DFT results

Q: What does optB88-vdW//r2SCAN+rVV10 give for the reaction Hf(NMe2)4 → Hf(NMe2)3* + NMe2* (Hf(NMe2)4 = tetrakis(dimethylamido)hafnium) at a full inhibitor layer of butylphosphonic acid (bound by BuPO3H2 → PC4H10O3* + H*; 3.8 per nm²) on bare C54-TiSi2(001) (1.57 nm² cell) (remark: not checked against measurements; from a constrained structure, not a true saddle; the slab has a lower form; the top may be a constrained point on the way into the layer)?
A: The transition-state energy relative to the separated reactants is 1.00 eV, the activation energy from the adsorbed state is 2.15 eV and the ΔETS, inhibited minus uninhibited surface, each at its best site is 3.71 eV.

Q: What does rev-vdW-DF2//r2SCAN+rVV10 give for the reaction [C2H5S2]* + Ru(tmm)(CO)3 → [C2H5S2]Ru(tmm)(CO)2* + CO (Ru(tmm)(CO)3 = tricarbonyl(trimethylenemethane)ruthenium) at a full inhibitor layer of 1,2-ethanedithiol (bound by ethanedithiol → C2H5S2* + ½ H2; 3.4 per nm²), less one molecule per cell, on bare (100) face of TiN (1.78 nm² surface unit cell) (remark: not checked against measurements; a higher saddle may lie on the way; an unconfirmed saddle; the reference layer relaxed to a lower form)?
A: The transition-state energy relative to the separated reactants is 0.98 eV and the activation energy from the adsorbed state is 1.69 eV.

Task: estimate the r2SCAN+rVV10 result for the reaction [C4H9S]* + Mo(NMe2)4 → NMe2* + [C4H9S]Mo(NMe2)3 (Mo(NMe2)4 = tetrakis(dimethylamido)molybdenum) at a full inhibitor layer of butanethiol (bound by BuSH → C4H9S* + ½ H2; 6.1 per nm²), less one molecule per cell, on clean W(110) (1.48 nm² surface unit cell) (remark: not checked against measurements; from a constrained structure, not a true saddle; the reference layer relaxed to a lower form).
Answer: transition-state energy relative to the separated reactants 4.79 eV and activation energy from the adsorbed state 5.37 eV

Task: estimate the optB88-vdW//r2SCAN+rVV10 result for the reaction Ru(acac)2(CO)2 → Ru(acac)2(CO)* + CO* (Ru(acac)2(CO)2 = bis(acetylacetonato)dicarbonylruthenium) at a full inhibitor layer of acetic acid (bound by AcOH → C2H3O2* + ½ H2; 7.6 per nm²), less one molecule per cell, on clean Ru(0001) (1.57 nm² surface unit cell) (remark: not checked against measurements; a higher saddle may lie on the way; from a constrained structure, not a true saddle; the inhibitors move aside, over an unknown barrier; the top may be a constrained point on the way into the layer).
Answer: transition-state energy relative to the separated reactants 1.25 eV and ΔETS, inhibited minus uninhibited surface, each at its best site 4.12 eV

Task: estimate the optB88-vdW//r2SCAN+rVV10 result for the reaction AlHMe2 → AlHMe* + Me* (AlHMe2 = hydridodimethylaluminium) at a full inhibitor layer of butanethiol (bound by BuSH → C4H9S* + ½ H2; 6.1 per nm²) on clean Cu(111) (1.48 nm² surface unit cell) (remark: not checked against measurements; from a constrained structure, not a true saddle; the inhibitors move aside, over an unknown barrier; the top may be a constrained point on the way into the layer).
Answer: transition-state energy relative to the separated reactants 1.47 eV and ΔETS, inhibited minus uninhibited surface, each at its best site 2.21 eV

Q: What does optB88-vdW//r2SCAN+rVV10 give for the reaction Ru(tmm)(CO)3 → C7H5O3Ru* + H* (by C-H scission, and then H2O leaves to the gas; Ru(tmm)(CO)3 = tricarbonyl(trimethylenemethane)ruthenium) at a full inhibitor layer of 3-hexyne (bound by hexyne + H* → C6H11*; 2.8 per nm²) on wurtzite CoO(0001) with 5.7 bridging OH per nm² (a model of native cobalt oxide) (1.40 nm² surface unit cell) (remark: not checked against measurements; an unconfirmed saddle; this method nearly closes the oxide's gap)?
A: The transition-state energy relative to the separated reactants is 2.08 eV, the activation energy from the adsorbed state is 2.59 eV and the ΔETS, inhibited minus uninhibited surface, each at its best site is 1.88 eV.

Task: estimate the rev-vdW-DF2//r2SCAN+rVV10 result for the reaction O-[C3H9Si]* + Hf(NMe2)4 → O-Hf(NMe2)3* + [C3H9Si]NMe2 (Hf(NMe2)4 = tetrakis(dimethylamido)hafnium) at a full inhibitor layer of (dimethylamino)trimethylsilane (bound by SiMe3(NMe2) + H* → SiC3H9* + C2H7N; 2.5 per nm²) on amorphous Si2N2O surface terminated with 1.7 NH2, 3.4 OH and 3.4 NH groups per nm² (1.18 nm² surface unit cell) (remark: not checked against measurements; an unconfirmed saddle; its edge-sharing tetrahedra may be unusually reactive; one patch of a glass that a learned potential made; the slab has a lower form).
Answer: transition-state energy relative to the separated reactants 2.04 eV and activation energy from the adsorbed state 2.59 eV

Task: estimate the optB88-vdW//r2SCAN+rVV10 result for the reaction O-H* + HfCl4 → O-HfCl3* + HCl at a full inhibitor layer of (dimethylamino)trimethylsilane (bound by SiMe3(NMe2) + H* → SiC3H9* + C2H7N; 2.3 per nm²) on hydroxylated rutile SnO2 (110) slab with 4.7 terminal OH/nm² and 4.7 bridging OH/nm² (1.29 nm² surface unit cell) (remark: not checked against measurements; from a constrained structure, not a true saddle; sensitive to the slab's thickness).
Answer: transition-state energy relative to the separated reactants 1.49 eV, activation energy from the adsorbed state 1.88 eV and ΔETS, inhibited minus uninhibited surface, each at its best site 2.37 eV

Task: estimate the ωB97M-V//r2SCAN+rVV10 result for the reaction SiMe2(nOct)(NMe2) → SiMe2(nOct)* + NMe2* (SiMe2(nOct)(NMe2) = (dimethylamino)dimethyl(octyl)silane) on amorphous HfO2 with 6.7 OH/nm² (2.39 nm² surface unit cell) (remark: r2SCAN+rVV10 missed its lab check on barriers; one patch of a glass that a learned potential made).
Answer: transition-state energy relative to the separated reactants -0.46 eV

Q: What does r2SCAN+rVV10 give for the reaction O-H* + Si(NCO)4 → O-Si(NCO)3* + HNCO at a full inhibitor layer of (dimethylamino)trimethylsilane (bound by SiMe3(NMe2) + H* → SiC3H9* + C2H7N; 2.8 per nm²), less one molecule per cell, on amorphous SiO2 with 4.1 OH/nm² (1.45 nm² surface unit cell) (remark: not checked against measurements; one patch of a glass that a learned potential made; the slab has a lower form)?
A: The transition-state energy relative to the separated reactants is 0.73 eV, the activation energy from the adsorbed state is 1.65 eV, the ΔETS, inhibited minus uninhibited surface, each at its best site is 0.50 eV, the reaction energy from the separated reactants to the adsorbed products is -0.92 eV and the reaction energy between isolated reactants and isolated products is -0.44 eV.

Task: estimate the optB88-vdW//r2SCAN+rVV10 result for the reaction [C4H9S]* + MoCl5 → Cl* + [C4H9S]MoCl4* at a full inhibitor layer of butanethiol (bound by BuSH → C4H9S* + ½ H2; 5.0 per nm²), less one molecule per cell, on Mo(110) with a (2×1) overlayer of 0.5 ML O in threefold hollow sites (1.82 nm² surface unit cell) (remark: not checked against measurements; the reference layer relaxed to a lower form; the top may be a constrained point on the way into the layer).
Answer: transition-state energy relative to the separated reactants -1.26 eV

Task: estimate the ωB97M-V//r2SCAN+rVV10 result for the reaction O-H* + HfCl4 → O-HfCl3* + HCl at a full inhibitor layer of (dimethylamino)trimethylsilane (bound by SiMe3(NMe2) + H* → SiC3H9* + C2H7N; 3.4 per nm²), less one molecule per cell, on Si(100)-(2×1), with one OH and one H on each dimer, and every OH on the same side of the row (1.18 nm² cell) (remark: not checked against measurements; from a constrained structure, not a true saddle).
Answer: transition-state energy relative to the separated reactants -0.06 eV, activation energy from the adsorbed state 1.15 eV and ΔETS, inhibited minus uninhibited surface, each at its best site 0.58 eV

Q: What does RPBE//r2SCAN+rVV10 give for the reaction Ru(chd)(CO)3 → Ru(chd)(CO)2* + CO (Ru(chd)(CO)3 = tricarbonyl(1,3-cyclohexadiene)ruthenium) on disordered RuO2 layer on Ru(0001), with 3.8 OH per nm² (a model of ruthenium's native oxide) (1.57 nm² surface unit cell) (remark: r2SCAN+rVV10 missed its lab check on barriers; a structure isn't fully relaxed; its electronic state is in doubt; one patch of a glass that a learned potential made; other bonds change too)?
A: The transition-state energy relative to the separated reactants is 1.67 eV and the maximum activation energy from any minimum along the reaction path is 1.02 eV.

Task: estimate the rev-vdW-DF2//r2SCAN+rVV10 result for the reaction [C6H5O]* + HfCl4 → Cl* + [C6H5O]HfCl3 at a full inhibitor layer of phenol (bound by phenol → C6H5O* + H*; 1.7 per nm²), less one molecule per cell, on amorphous Si3N4 with 4.3 NH2 and 4.3 NH per nm² (1.16 nm² cell) (remark: not checked against measurements; an unconfirmed saddle; its edge-sharing tetrahedra may be unusually reactive; one patch of a glass that a learned potential made; the slab has a lower form).
Answer: transition-state energy relative to the separated reactants 0.40 eV and activation energy from the adsorbed state 2.17 eV

Q: What does rev-vdW-DF2//r2SCAN+rVV10 give for the reaction Ru(tmm)(CO)3 → Ru(tmm)(CO)2* + CO* (Ru(tmm)(CO)3 = tricarbonyl(trimethylenemethane)ruthenium) at a full inhibitor layer of (dimethylamino)trimethylsilane (bound by SiMe3(NMe2) → SiC4H12N* + CH3*; 1.1 per nm²) on bare WC(0001), W termination (0.88 nm² surface unit cell) (remark: not checked against measurements)?
A: The transition-state energy relative to the separated reactants is -3.20 eV, the activation energy from the adsorbed state is 0.15 eV, the ΔETS, inhibited minus uninhibited surface, each at its best site is 2.27 eV and the reaction energy from the separated reactants to the adsorbed products is -3.61 eV.

Task: estimate the ωB97M-V//r2SCAN+rVV10 result for the reaction O-[C3H9Si]* + TiCl4 → O-TiCl3* + [C3H9Si]Cl at a full inhibitor layer of (dimethylamino)trimethylsilane (bound by SiMe3(NMe2) + H* → SiC3H9* + C2H7N; 3.4 per nm²), less one molecule per cell, on amorphous TiO2 with 4.1 OH/nm² (1.46 nm² surface unit cell) (remark: not checked against measurements; one patch of a glass that a learned potential made).
Answer: transition-state energy relative to the separated reactants 0.16 eV, activation energy from the adsorbed state 1.32 eV, reaction energy from the separated reactants to the adsorbed products -0.28 eV and reaction energy between isolated reactants and isolated products -0.16 eV

Q: What does HSE06-D3(BJ)//r2SCAN+rVV10 give for the reaction O-H* + Ru(EtCp)2 → O-Ru(EtCp)* + EtCpH (Ru(EtCp)2 = bis(ethylcyclopentadienyl)ruthenium) at a full inhibitor layer of butanethiol (bound by BuSH + OH* → C4H9S* + H2O; 5.8 per nm²) on hydroxylated hexagonal La2O3(0001), with 10.0 OH per nm² (1.20 nm² cell) (remark: not checked against measurements; from a constrained structure, not a true saddle; the slab has a lower form; the surface has many forms, and lower ones may exist)?
A: The transition-state energy relative to the separated reactants is 12.15 eV and the ΔETS, inhibited minus uninhibited surface, each at its best site is 10.83 eV.

Task: estimate the optB88-vdW//r2SCAN+rVV10 result for the reaction MoF6 → MoF5* + F* (opening one of the surface's Si-Ge bonds) on dimerized (100) face of Si0.5Ge0.5 (2×1 reconstruction, every dimer atom singly H-terminated) (1.22 nm² surface unit cell) (remark: r2SCAN+rVV10 missed its lab check on barriers; a spin crossing wasn't calculated; from a constrained structure, not a true saddle; its electronic state is in doubt; one random arrangement of the alloy; the path was followed in a higher electronic state).
Answer: transition-state energy relative to the separated reactants 0.21 eV

Q: What does optB88-vdW//r2SCAN+rVV10 give for the reaction Hf(NMe2)4 → C8H23HfN4* + H* (by C-H scission; Hf(NMe2)4 = tetrakis(dimethylamido)hafnium) at a full inhibitor layer of butanal (bound by butanal → C4H7O* + ½ H2; 5.4 per nm²) on clean Pt(111) (1.67 nm² surface unit cell) (remark: not checked against measurements; an unconfirmed saddle; the inhibitors move aside, over an unknown barrier; the reference layer relaxed to a lower form)?
A: The transition-state energy relative to the separated reactants is 1.09 eV, the activation energy from the adsorbed state is 1.91 eV and the ΔETS, inhibited minus uninhibited surface, each at its best site is 4.01 eV.